formula; symmetry; system; theory; result
tetragonal VCr2; I4/mmm, no. 139; -; DFT (PBEsol); average volume per atom 11.6 Å³ per atom
tetragonal Sc3Au2Zn; P4/mmm, no. 123; -; DFT-LDA; average volume per atom 18.0 Å³ per atom
Zr2N; R-3m; -; r2SCAN meta-GGA; "product of resistivity and electron mean free path in the ab plane 11.78 10⁻¹⁶ Ω m²; (ρλ)_c 8.549 10⁻¹⁶ Ω m²"
monoclinic Zn5Ge; C2/m, no. 12; on the lattice of Pd5Ge; r2SCAN meta-GGA; lowest zone-centre optic mode frequency (negative when imaginary) -69.49 cm⁻¹